First-principles data

| Compound | Space group | Functional | N(EF) [per eV per atom] |
|---|---|---|---|
| Ta₄BAs | P4/mcc | r2SCAN meta-GGA | 0.34 |
| NiCu₂Ga₈ | C2/m | r2SCAN meta-GGA | 0.35 |
| Au6Ga2Al | C2/m | r2SCAN meta-GGA | 0.31 |
| TlTe | I4/mcm | r²SCAN+rVV10 | 0.29 |
| Ag₅AsSe₆ | C2/m | r2SCAN meta-GGA | 0.52 |
| La₂Ni₄InP₃ | P-4m2 | r2SCAN meta-GGA | 0.47 |
| Sr3Pt4As4 | Pmmm | r2SCAN meta-GGA | 0.41 |
| SrCaRhCu | Amm2 | r2SCAN meta-GGA | 0.36 |